Q: What does r²SCAN give for Ta$_2$RhPt (space group P4/mmm, No. 123)?
A: The calculated band gap is 0.00 eV.